Computed values

At the PBEsol level, ZrNbMn4 (F-43m) shows an average volume per atom of 13.3 Å^3/atom. According to r²SCAN, monoclinic Ba₂Sb₂Te₅ (P2₁) has an average volume per atom of 38.2 Å^3/atom. At the r²SCAN level, monoclinic Sr₂O(SO₄) (C2/m) shows an average volume per atom of 15.4 Å^3/atom. According to r2SCAN+rVV10, monoclinic FeSnSe₃ (P2₁/m) has an average volume per atom of 24.9 Å^3/atom. According to r2SCAN+rVV10, MgPdInSb3 (P3m1) has an average volume per atom of 26.7 Å^3/atom. At the r²SCAN level, orthorhombic NaFeO₃ (Cmcm) shows an average volume per atom of 9.8 Å^3/atom. At the r²SCAN level, trigonal Fe₂AgGe (P3̄) shows an average volume per atom of 14.5 Å^3/atom. According to r2SCAN+rVV10, TiTa2O7 (P21/c) has an average volume per atom of 11.4 Å^3/atom.